First-principles data

Calculations on a Ga atom (bonded to 5 O at 1.88 to 2.03 Å) in non-crystalline In–Ga–Zn oxide with [In]:[Ga]:[Zn] = 4:1:1 (quenched structure 4, no defects) with r2SCAN (remark: such values missed their lab check; a learned potential made the glass; the sign means little, as η is near 1) yield a ⁷¹Ga quadrupolar coupling constant C_Q of -18.5 MHz and an electric field gradient asymmetry parameter of 0.91. With harmonic transition-state theory on optB88-vdW//rev-vdW-DF2, we obtain for cleavage of hydrogen from surface-bound SiHCl3, with SiCl3 and H both staying adsorbed, on Mo5Si3(110) terminated by silicon (remark: the same calculation in rev-vdW-DF2 missed its lab check on barriers; the saddle is mainly another motion than the bond's breaking) a log10(k_f/s⁻¹) at 200 °C of 11.2, a log10(k_f/s⁻¹) at 300 °C of 11.4, a log10(k_f/s⁻¹) at 400 °C of 11.5, a log10(k_rev/s⁻¹) at 300 °C, per site at unit coverages of 1.8 and a log10 γ at 300 °C, γ = reaction probability per gas-surface collision of -0.7. With transition-state theory on optB88-vdW//r2SCAN+rVV10, we obtain for the reaction MoCp2H2 → MoH2(C5H5)* + C5H5* (MoCp2H2 = bis(cyclopentadienyl)dihydridomolybdenum) on clean Pt(111) surface (supercell area 1.07 nm², p_gas = 10 Pa) (remark: r2SCAN+rVV10 missed its lab check on sticking probabilities; a higher saddle may lie on the way; its electronic state is in doubt; the adsorbed molecule has a nearly broken bond; the path was followed in a higher electronic state) a log10 of the site-normalized net reaction rate in s⁻¹ at 150 °C, with competing channels neglected of 4.2, a log10 of the site-normalized net reaction rate in s⁻¹ at 250 °C, with competing channels neglected of 3.9, a log10 of the site-normalized net reaction rate in s⁻¹ at 350 °C, with competing channels neglected of 3.6 and a log10 of the site-normalized net reaction rate in s⁻¹ at 450 °C, with competing channels neglected of 3.3. With scalar-relativistic LDA, we obtain for the potassium–iridium neutral-atom pair in isolation (lowest electronic state obtained, classical binary collision, repulsive part of the potential only, energy in the centre-of-mass frame) (remark: not checked against measurements) a MTCS at 100 eV of 4.08 Å², a MTCS at 300 eV of 2.63 Å², a MTCS at 1000 eV of 1.47 Å² and a MTCS at 3000 eV of 0.770 Å². Calculations on a stack of α-In2Se3 (fourfold side up), α-In2Se3 (fourfold side down) and α-In2Se3 (fourfold side down) (bottom to top) in AcBbA BaAcB AbBcA stacking (sites labeled bottom to top, uppercase for anions and lowercase for cations) with rev-vdW-DF2 (remark: not checked against measurements; rough, as the gap is nearly or fully closed) yield a van der Waals gap between the facing atomic planes of layers 1 and 2 from the bottom of 3.085 Å and a van der Waals gap between the facing atomic planes of layers 2 and 3 from the bottom of 2.986 Å. With r2SCAN+rVV10, we obtain for the band of the Si-H stretch of SiH bonded to three Si (2 modes per cell) at the reacting site before the step Si-H* + HfBr4 → Si-HfBr3* + HBr on H/Si(100)-(2×1) at 1 ML coverage (one H on each dimerized Si) (1.2 nm² supercell) an average bond length for the stretching mode of 1.493 Å and a longitudinal Cartesian force constant between the bonded atoms of 16.1 eV/Å². With ωB97X-D3(BJ), we obtain for gaseous Ga(CF3)2 (name: bis(trifluoromethyl)gallium) a Ga–C interatomic distance (central atom to ligand) of 2.067 Å and a C–Ga–C interatomic angle of 112 deg. With r2SCAN+rVV10//rev-vdW-DF2, we obtain for the reaction SiH2I* → SiH2* + I* on Si-terminated MnP-type RhSi(011) (axes b < a < c) (remark: not checked against measurements) a surface reaction energy ΔE, each adsorbate in its own cell of -0.01 eV. Calculations on a parallel bilayer of WSe2 in AbA BcB stacking (under a vertical pressure of 8 GPa, sites lettered from the bottom, anions in capitals) with r2SCAN+rVV10 (remark: not checked against measurements) yield a valence band edge E_v at the zone centre relative to the vacuum above the top surface of -4.853 eV, a projected weight of the highest-energy valence band state on layer 1 from the bottom of 45 %, a projected weight of the highest-energy valence band state on layer 2 from the bottom of 55 %, an E_CBM(K) − E_vac (top side) of -3.883 eV, a fraction of the CBM state localized on layer 1 from the bottom of 100 % and a fraction of the CBM state localized on layer 2 from the bottom of 0.00 %. Calculations on an O atom (bonded to 2 Ga and 1 Zn; 2.44 Å from the defect) at interstitial H (charge -1; as H on metal; nearest metals Ga at 1.6 Å, Ga at 1.9 Å, Ga at 2.6 Å, Zn at 2.7 Å and Zn at 3.2 Å) in gallium zinc oxide (amorphous, 2 Ga per 1 Zn) with HSE06 on r2SCAN geometries (remark: such values missed their lab check; a learned potential made the glass; usually not the lowest form at this charge) yield a C_Q (e²qQ/h) of ¹⁷O of 4.99 MHz. With r2SCAN, we obtain for interstitial H (H(i)) diffusion in Mo3Si in Pm-3n (remark: not checked against measurements) an activation barrier for 3D migration neglecting zero-point vibrational energy of 0.36 eV and an activation barrier for 3D migration including zero-point vibrational energy of 0.28 eV. With RPBE, we obtain for a single Ru adatom on Ru(0001) under 3% of biaxial tension (remark: the same calculation in r2SCAN+rVV10 missed its lab check on metal adatoms) an adatom binding energy relative to the free atom (negative = bound) of -5.063 eV. Calculations on the bond scission of adsorbed Al(CH3)F2 that gives AlF2* and CH3* on the Al-terminated (100) surface of RuAl with rev-vdW-DF2 (remark: this method missed its lab check) yield an E_TS − E_IS, with the adsorbed reactant as initial state of 1.48 eV and a transition-state energy relative to the gas-phase reactant of -0.94 eV. Calculations on interstitial O2 in amorphous In-Ga-O (In:Ga = 2:1) (at a site beside a void where it rests at charge 0 as a triplet O2 molecule, with O bonded to Ga at 2.33 Å, and O bonded to In at 2.41 Å, Fermi level at the conduction band minimum, against O2 gas) with HSE06 (relaxed in HSE06) (remark: a learned potential made the glass; not checked against measurements, and a related check on crystals missed; without dispersion; one site in one model) yield a formation energy in charge state 0 of 2.04 eV and a formation energy in charge state -1 of 0.78 eV. Calculations on a single Cu adatom on θ-TaN(0001), with a full layer of NH in the places of the next N (no chemical reaction with the support) with RPBE (remark: the same calculation in r2SCAN+rVV10 missed its lab check; an idealized termination) yield an adsorption energy relative to the isolated gas-phase atom (positive = exothermic) of 0.83 eV. Calculations on Ti(NH2)I3(ads) → Ti(NH)I3(ads) + H(ads) on TiN(100) with mixed N/Ti termination with r2SCAN+rVV10//rev-vdW-DF2 (remark: the same calculation in rev-vdW-DF2 missed its lab check) yield an E_TS − E_IS, with the adsorbed reactant as initial state of 1.32 eV. With r2SCAN on HSE06 geometries, we obtain for Sb(Hf) in HfO4Zr in Pc (polar orthorhombic phase, Hf and Zr in alternate (001) planes, charge -2, spin 1/2, about C1 symmetry, nucleus: O with 2 Zr at 2.00 to 2.23 Å and 1 Hf at 2.11 Å, 2.23 Å from the atom with the most spin) (remark: this charge is never the stable one; a lower, rearranged state exists; in a test radical the isotropic part was over 25% off the all-electron value) a ¹⁷O A_iso of -14.8 MHz and an anisotropic ¹⁷O hyperfine coupling constant b (A∥ = a + 2b) of -3.60 MHz. With ωB97M-V/SMD//B3LYP-D4, we obtain for the aqueous oxidation of the Si-H bond of Si(GeH3)3-H (a cluster model of SiGe) by HO2⁻ (3 further explicit waters, etchant at 1 mol/L, multistep oxidation) (remark: this method missed its lab check; probably too high, as this functional overestimates saddles with a long O-O bond) a Gibbs free energy barrier at 25 °C (largest rise from the reactants or any preceding minimum) of 94.2 kJ mol⁻¹, a base-10 logarithm of the per-bond Eyring rate in s⁻¹ at 25 °C and an etchant concentration of 1 mol L⁻¹ of -3.7 and a log10 k_Eyring (second order, per bond, k in L mol⁻¹ s⁻¹, dilute limit, 25 °C) of -3.7. With r2SCAN, we obtain for a Ga atom (bonded to 4 O; 3.61 Å from the defect) at an O vacancy (charge +2; the missing O was bonded to 2 In and 1 Ga; nearest metals Ga at 2.0 Å, In at 2.0 Å, In at 2.9 Å, In at 3.4 Å and Ga at 3.5 Å) in amorphous In-Ga-Zn oxide (In:Ga:Zn = 1:2:1) (remark: not checked against measurements; a learned potential made the glass; includes a lasting rearrangement of the glass; without the cell's charged background, about 0.2 eV higher per unit of positive charge; with the core hole its sign may differ) a Ga 1s BE shift (initial state only) vs. mean Ga BE of the defect-free film of -0.12 eV and an initial-state contribution to the Ga 1s binding energy shift, referenced to the same atom with no defect present of -0.02 eV. With a collision-limit estimate on r2SCAN-D4//PBE0-D3(BJ), we obtain for the gas-phase reaction YH3 → YH2 + H (remark: not checked against measurements) a log10(k∞,max/s⁻¹) at 200 °C of -15.6, a log10(k∞,max/s⁻¹) at 300 °C of -10.1 and a log10(k∞,max/s⁻¹) at 400 °C of -6.2. With transition-state theory on rev-vdW-DF2//r2SCAN+rVV10 (no better than guessing on published processes), we obtain for the initial uptake of bis(cyclopentadienyl)ruthenium with no inhibitor on W(110) (clean) vs. a-SiO2 (4.1 OH nm⁻²) (precursor supplied at 10 Pa) (remark: this method missed its lab check on sticking probabilities; first steps on ideal surfaces, not a film's selectivity; one patch of a glass that a learned potential made; the slab has a lower form; this approach missed its lab check on selectivity; uptake on W(110) may be too high) a log10 of the uptake selectivity for W(110) over SiO2 (ratio of rates) at 150 °C of 18.1, a log10 of the uptake selectivity for W(110) over SiO2 (ratio of rates) at 250 °C of 14.6 and a log10 of the uptake selectivity for W(110) over SiO2 (ratio of rates) at 350 °C of 12.2. Calculations on a Zn atom (bonded to 5 O; 3.95 Å from the defect) at an O vacancy (charge 0; the missing O was bonded to 1 Ga and 3 Zn; nearest metals Zn at 1.5 Å, Ga at 1.7 Å, Zn at 1.8 Å, Zn at 2.5 Å and Ga at 3.3 Å) in amorphous Ga-Zn oxide (Ga:Zn = 1:1) with HSE06 on r2SCAN geometries (remark: such values missed their lab check; a learned potential made the glass) yield a nuclear quadrupole coupling constant C_Q of ⁶⁷Zn of -10.3 MHz. Calculations on the surface reaction CNH2_ads → CNH_ads + H_ads on single-crystal Co(0001) with r2SCAN+rVV10//rev-vdW-DF2 (remark: the same calculation in rev-vdW-DF2 missed its lab check) yield an E_TS − E_IS, with the adsorbed reactant as initial state of 1.20 eV. With r2SCAN, we obtain for the (V(O) + V(O)) complex in zircon-type O4SiZr (most stable configuration of each charge state) (remark: not checked against measurements) a lowest principal elastic dipole moment at charge 0 (positive sign: defect expands the lattice) of -10.4 eV, an intermediate eigenvalue of the elastic dipole tensor in charge state 0 (positive for lattice expansion) of -4.2 eV and a highest principal component of the elastic dipole tensor, P_max (charge state 0, positive for expansion of the host) of -3.9 eV. Calculations on the previously adsorbate-free (110) face of rutile-structure TiO2 loaded with 2.6 HF per square nanometer (surface unit cell of 1.15 nm²) with r2SCAN+rVV10 (remark: a rebuilt layer, which a real surface needn't reach; from a provisional projection; sensitive to the slab's thickness) yield a ⟨ICOHP⟩ of F–Ti bonds, added F bound to 1 Ti of -5.72 eV and an average F–Ti ICOBI of added F atoms coordinated to 1 Ti of 0.82. Calculations on gaseous P(OEt)3 (name: triethoxyphosphine) with ωB97X-D3(BJ) yield an E_ZPE of 5.874 eV. Calculations on a shorted capacitor of polar (Pca21) Hf0.5Zr0.5O2 (001) between Pt(111) electrodes (8 cation planes thick, ordered alloy, fcc Pt strained to fit the film, abrupt single-domain model, polarization counted from cubic fluorite) with RPBE on r2SCAN+rVV10 geometries (remark: the same calculation in r2SCAN+rVV10 missed its lab check; the electrode is strained by up to 5.7%; an electrode reconstructed; includes any change in the interface's bonding) yield a change in electron Schottky barrier height on polarization reversal (P away from minus toward the electrode) of -0.13 eV. Calculations on the reaction Si-N + HBr → Si-Br + H-N of one molecule with one Si-N bond in amorphous Si2N2O (at one 1.72 Å bond picked for a low transition state, with the attacked Si bonded to 1 O and 3 N, and the leaving N to 3 Si at angles of 87° and 122° to the bond, at the transition state) with r2SCAN+rVV10 (remark: a learned potential made the glass; the highest of 2 saddles; the attacked bond doesn't fully break) yield a wavenumber of the imaginary mode with the remaining glass immobilised of 179 cm^-1, a r(Si_attacked–N_leaving) of 1.75 Å, a distance between the attacked Si and the Br of the molecule of 3.27 Å, a distance between the attacking molecule's bromine and the transferring hydrogen of 1.58 Å and a N(leaving)–H(transferred) distance of 1.50 Å. Calculations on SiCl2CH2CHCH2* ⟶ SiClCH2CHCH2* + Cl* at the Si-terminated (011) facet of PtSi (lattice constants b < a < c) with harmonic transition-state theory on RPBE//rev-vdW-DF2 yield a log10(k_f/s⁻¹) at 200 °C of 12.4, a log10(k_f/s⁻¹) at 300 °C of 12.5, a log10(k_f/s⁻¹) at 400 °C of 12.5 and a log10(k_rev/s⁻¹) at 300 °C, per site at unit coverages of 6.9. Calculations on the reaction Ru(tmm)(CO)3 → Ru(tmm)(CO)2* + CO (Ru(tmm)(CO)3 = tricarbonyl(trimethylenemethane)ruthenium) at a full inhibitor layer of HCOOH (bound by HCOOH + OH* → CHO2* + H2O; 4.1 per nm²) on amorphous SiO2 with 4.1 OH per nm² (1.45 nm² cell) with optB88-vdW//r2SCAN+rVV10 (remark: not checked against measurements; an unconfirmed saddle; one patch of a glass that a learned potential made; the slab has a lower form) yield a transition-state energy referenced to the reactants at infinite separation of 1.00 eV, an activation energy E_a referenced to the adsorbed state of 1.69 eV and an inhibitor-induced shift in transition-state energy (inhibited minus uninhibited surface, each at its best site) of 0.29 eV. Calculations on an O atom (of a hydroxyl; neighbours Zn at 2.08 Å (which has 4 O), Ga at 2.13 Å (5 O), In at 2.18 Å (5 O); H at 0.974 Å; 0.97 Å from the defect) at interstitial H (charge +1; as a hydroxyl; nearest metals Zn at 2.5 Å, Ga at 2.5 Å, In at 2.6 Å, In at 3.4 Å and In at 3.4 Å) in am-InGaZnO4 (1 eV broadening, energies calibrated against the measured ZnO peak) with r2SCAN with half a core hole (remark: such values missed their lab check; a learned potential made the glass) yield a leading-edge position of the O K-edge XAS at σ_abs = 0.25 Mb of 533.76 eV, an O K-edge XAS centroid (528–548 eV) of 540.08 eV, an O K-edge XAS peak position (1st of 3 peaks) of 537.0 eV, an energy of the 2nd of 3 peaks in the O K-edge XANES of 539.1 eV and an oxygen K-edge NEXAFS peak position (3rd peak out of 3) of 541.2 eV. Calculations on a freestanding NW (wire axis ∥ [110], D = 0.42 nm) of NbP in I4_1md (periodic Nb2P2 cell of 4 atoms, current parallel to the wire, at 300 K) with r2SCAN (remark: not checked against measurements; the relaxation wasn't fully converged; magnetic here, unlike the bulk, perhaps spuriously) yield a Sharvin conductance of 1.50 G₀, a Sharvin conductance per unit cross section G_Sh/A of 0.856 ×10¹⁵ S/m², a Sharvin conductance per unit area relative to the bulk value of 12.9, an electrical conductivity normalized to the bulk value for the same constant relaxation time of 25.4 and a majority-spin ballistic conductance fraction G_maj/(G_maj + G_min) of 67 %.